According to N12, La3Cu4P4O2 in I4/mmm (remark: doubtful: it includes the strain energy of another functional's geometry) has an E_form of -1.47 eV atom⁻¹.
According to MVS, the (111) facet of beta-cobalt (6.0 Å thin film) has an average DOS within approximately ±0.2 eV of the Fermi level of 1.051 states/eV per atom, a spin polarization near the Fermi level of -77.09 % and a largest local magnetic moment (spin contribution) of 1.973 Bohr magnetons.
According to EAM (force field), Co2Ni3PtCu8 in C2 has a G_VRH of 65.23 GPa, a Hill-averaged Young's modulus of 171.4 GPa, a highest zone-center phonon frequency of the computed cell of 299.8 cm-1, an excess enthalpy over a mechanical mixture of Immm CoPt2Cu4 and Immm CoNi2Cu4 of 0.565 meV/atom, an isotropic Poisson ratio (VRH) of 0.314 and a longitudinal sound velocity vl (polycrystalline) of 4.827 km/s.
At the r2SCAN meta-GGA level, the (111) facet of potassium hexabromoiridate(IV) (K2IrBr6) in Fm-3m (5.9 Å thin film) shows a mean distance to the closest neighbouring atom of 2.684 Å, a slab thickness d between the centres of the outermost atoms of 2.886 Å and a minimum interatomic distance of 2.484 Å.
According to r2SCAN+D3(BJ), Nb substituting for Zr (site 2 of 3) in Zr3S2Te4 in P3m1 (1 in 12) (remark: doubtful) has an average DOS within approximately ±0.4 eV of the Fermi level of 0.306 states/eV per atom.
According to r2SCAN meta-GGA, the (11-20) surface of SrPtAs in P-6m2 (8.5 Å film) has an average DOS within approximately ±0.2 eV of the Fermi level of 0.692 states/eV per atom.
According to GGA-PBEsol, the (010) surface of Na3SbCo2O6 in C2/m (4.5 Å film) has a largest local magnetic moment (spin contribution) of 2.284 Bohr magnetons.
According to r2SCAN meta-GGA, the (100) facet of double perovskite Cs2AgAuCl6 in I4/mmm (14.4 Å thin film) has a calculated band gap of 1.04 eV.
At the HSE06 hybrid DFT level, a Sb-on-S substitution in CrAg3S4 in I-42m (1 out of 16) shows a net spin magnetization integrated over the cell of 5.872 Bohr magnetons and a largest local magnetic moment (spin contribution) of 2.189 Bohr magnetons.
According to r2SCAN meta-GGA, CoCu2Al8 in C2/m has a lattice parameter a of 16.48 Å, a unit-cell edge length b of 4.113 Å, a cell length c of 4.995 Å, a density ρ of 4.115 g/cc, a mean distance to the closest neighbouring atom of 2.439 Å and a ∠(a, c) of the conventional cell of 106.7 degrees.
According to GFN1-xTB (tight binding), the neutral F interstitial in Ge5Si2C in Pm (32-atom host supercell) has an average DOS within approximately ±0.4 eV of the Fermi level of 0.259 states/eV per atom.
At the HISS level, AgInSeTe in R3m shows an average DOS within approximately ±0.4 eV of the Fermi level of 0.146 states/eV per atom.